{"formula": "alpha-anhydrous beryllium sulfate", "xc": "GGA-PBE", "effective mass of electrons [m_e]": 0.62}
{"formula": "In2Cs2Br3F3", "sg": "R3m, no. 160", "case": "(0001) in-plane biaxial strain of +2.4%", "xc": "LDA", "effective mass of electrons [m_e]": 0.65}
{"formula": "AlB5N6", "sg": "R32, no. 155", "case": "(0001) in-plane biaxial strain of +2%, no out-of-plane cell relaxation", "xc": "LDA", "effective mass of electrons [m_e]": 0.99}
{"formula": "Ti2HfBa3O9", "sg": "Pmm2, no. 25", "xc": "r²SCAN", "effective mass of electrons [m_e]": 0.89}